Simulation summary

Compound & Space group & Theory & Remark & Energy relative to the composition-weighted average of HfZrTiS6 and HfZrTiSe6 in their Cm forms [meV atom⁻¹] \\
\hline
HfS2Se4TiZr & Cm & HSE06+D3(BJ) & doubtful: the cell and its end members may not have kept one structure & -3.701 \\